Computed values

Formula	Symmetry	Theory	Density of states N(E) averaged over approximately EF ± 0.2 eV [states/eV per atom]	Mean carrier speed at the Fermi energy [10⁵ m/s]
TiVC2	P4/mmm	DFT-PBE	0.415	4.432